Q: What does HSE06-D3(BJ) on r²SCAN+rVV10 geometries give for a bilayer of WSiGeN4 (N-Ge-N-W-N-Si-N from the bottom) on WSi2N4 sliding from AbBcBbA BcCaCcB to AbBcBbA CaAbAaC stacking (sites lettered from the bottom, anions in capitals, strained to a common lattice) (remark: not checked against measurements)?
A: The change in the potential step ΔV = V(vacuum above) − V(vacuum below) is -223.0 mV and the 2D ferroelectric polarization (half the magnitude of the out-of-plane dipole change per area on switching) is 0.987 pC/m.

Q: What does DFT-LDA give for a bilayer of H-MoSTe (S-Mo-Te from the bottom) on H-MoSTe (Te-Mo-S from the bottom) sliding from AbA BcB to AbA CaC stacking (stacking order: bottom → top, anions: uppercase) (remark: not checked against measurements; rough, as the gap is nearly or fully closed)?
A: The change in the potential step ΔV = V(vacuum above) − V(vacuum below) is 240.1 mV, the 2D ferroelectric polarization (half the magnitude of the out-of-plane dipole change per area on switching) is 1.063 pC/m, the potential energy barrier for sliding one layer over the other is 22.49 meV per unit cell, the energy barrier per unit area for interlayer sliding is 2.397 meV Å⁻² and the peak interlayer shear stress τ_max is 643 MPa.

Task: estimate the r²SCAN+rVV10 result for an antiparallel bilayer of Bi2Te3 sliding from AbCaB CbAcB to AbCaB AcBaC stacking (sites lettered from the bottom, anions in capitals) (remark: not checked against measurements).
Answer: change in the potential step ΔV = V(vacuum above) − V(vacuum below) -92.9 mV, 2D ferroelectric polarization (half the magnitude of the out-of-plane dipole change per area on switching) 0.411 pC/m, interlayer cohesive energy 18.51 meV Å⁻², potential energy barrier for sliding one layer over the other 29.53 meV per unit cell, energy barrier per unit area for interlayer sliding 1.786 meV Å⁻² and peak interlayer shear stress τ_max 361 MPa

Task: estimate the HSE06-D3(BJ) on r²SCAN+rVV10 geometries result for a bilayer of MoSiGeN4 (N-Si-N-Mo-N-Ge-N from the bottom) on MoSiGeN4 (N-Ge-N-Mo-N-Si-N from the bottom) sliding from AbBcBbA BcCaCcB to AbBcBbA CaAbAaC stacking (stacking order: bottom → top, anions: uppercase) (remark: not checked against measurements).
Answer: change in the potential step ΔV = V(vacuum above) − V(vacuum below) -317.6 mV and 2D ferroelectric polarization (half the magnitude of the out-of-plane dipole change per area on switching) 1.406 pC/m